With LDA, we obtain for ScTa5Nb3 (Imm2) (remark: doubtful: it includes the strain energy of another functional's geometry) an excess enthalpy over a mechanical mixture of I4/mmm ScNb8 and I4/mmm ScTa8 of -7.308 meV atom⁻¹.